compound & symmetry & case & theory & lattice strain Δd/d$_0$ of the (0001) planes [%] \\
\hline
WS$_2$ (tungsten disulfide) & P$\bar{6}$m2 & +0.75% biaxial strain in the (0001) plane & HSE06+D3 & -0.337 \\
Nb4W2Mo3 & P-3m1 & -0.5% biaxial strain in the (0001) plane & DFT (r2SCAN) & 0.577 \\
CaIrO3 & P6322 & +1.5% biaxial strain in the (0001) plane & DFT (r2SCAN) & -0.813 \\
SiGe3 & P3m1 & +3% biaxial strain in the (0001) plane & DFT (r2SCAN) & -0.829 \\
W$_2$VSe$_4$Te$_2$ & P3m1 & -2% biaxial strain in the (0001) plane & rVV10 & 1.058 \\
Bi3S4 & R-3m & -1.6% biaxial strain in the (0001) plane & r2SCAN+D3(BJ) & 2.363 \\
CdHg$_2$S$_2$Se & R3m & -1.5% biaxial strain in the (0001) plane & DFT (r2SCAN) & 1.385 \\
CuO (cupric oxide) & R3m & +2.4% biaxial strain in the (0001) plane & DFT (r2SCAN) & -2.742 \\
Cd$_3$ZnS$_2$Te$_2$ & R3m & -1% biaxial strain in the (0001) plane & hybrid DFT (HSE06) & 0.734 \\
Sn2As2Te5 & P-3m1 & -1.5% biaxial strain in the (0001) plane & r2SCAN+rVV10 & 1.845 \\
YZrTiNi$_9$ & R3m & -1% biaxial strain in the (0001) plane & DFT (r2SCAN) & 0.767 \\
Ga$_5$N$_4$Sb & R3m & -0.5% biaxial strain in the (0001) plane & r2SCAN+rVV10 & 0.171 \\
TiNi$_2$Si$_6$ & P$\bar{3}$m1 & -3% biaxial strain in the (0001) plane & DFT (r2SCAN) & 1.768 \\
InGa2Al3N6 & P3m1 & -0.75% biaxial strain in the (0001) plane & DFT (PBEsol) & 0.412 \\
Ga$_3$Al$_5$P$_7$As & R3m & -1.5% biaxial strain in the (0001) plane & hybrid DFT (HSE06) & 0.740 \\
VPd$_3$ & P6$_3$/mmc & +0.75% biaxial strain in the (0001) plane & DFT (PBEsol) & -0.567 \\